Q: What does r²SCAN give for trigonal ordered AlTe$_{0.5}$Se$_{0.5}$ [P3m1]?
A: The calculated widest DOS gap near the Fermi level E$_F$ is 1.327 eV and the calculated electronic gap between occupied and empty levels is 1.327 eV.